interstitial C near the interface of SiO2 on 4H-SiC(11-20), 2.5 Å into the amorphous SiO2 from interface 2, bonded to 2 O + 1 Si at charge +2, bonded to 2 O + 1 Si at charge -2 / hybrid DFT (HSE06) (remark: one site in one model; includes a wider rearrangement of the stack; the defect moves or rebonds away from this site; this method missed its lab check) / transition level above valence band of 4H-SiC (+1/0) 0.89 eV / transition level below conduction band of 4H-SiC (+1/0) 2.24 eV / transition level above valence band of amorphous SiO2 (+1/0) 3.05 eV / transition level below conduction band of amorphous SiO2 (+1/0) 4.42 eV